Computed values

| formula | case | method | result |
|---|---|---|---|
| the reaction CH3C(CH)CHC(CH3)CH2O* + O* → CH3C(C)CHC(CH3)CH2O* + OH* on Ru(0001) | - | rev-vdW-DF2 | C-H distance in the transition state (breaking bond) 1.49 Å; H-O distance in the transition state (forming bond) 1.29 Å; magnitude of the transition state's imaginary frequency (rigid slab) 1601 cm-1; net Bader charge on the adsorbate in the transition state -1.74 e; zero-point correction to the forward barrier -0.13 eV |
| conversion of the ring species cyclo[C(CH₂CH₃)(O)CCHCHCHCH]* to cyclo[C(CH₂CH₃)(O)CCCHCHCH]* with release of H* onto Mo(321) | - | rev-vdW-DF2 | C-H distance in the transition state (breaking bond) 1.51 Å; magnitude of the transition state's imaginary frequency (rigid slab) 1071 cm-1; net Bader charge on the adsorbate in the transition state -2.28 e; zero-point correction to the forward barrier -0.20 eV |
| dissociation of adsorbed CH₃ into adsorbed CH₂ and H on Ir(111) with 7.8 preadsorbed CH₃ per nm² | 1.03 nm² cell | rev-vdW-DF2 | C-H distance in the transition state (breaking bond) 1.59 Å; magnitude of the transition state's imaginary frequency (rigid slab) 656 cm-1; net Bader charge on the adsorbate in the transition state -0.16 e; zero-point correction to the forward barrier -0.16 eV |
| conversion of the ring species cyclo[C(CHCH₃)CHCHCHCH]* to cyclo[C(CHCH₂)CHCHCHCH]* with release of H* onto Rh(111) | - | rev-vdW-DF2 | C-H distance in the transition state (breaking bond) 1.34 Å; magnitude of the transition state's imaginary frequency (rigid slab) 409 cm-1; net Bader charge on the adsorbate in the transition state -0.16 e; zero-point correction to the forward barrier -0.13 eV |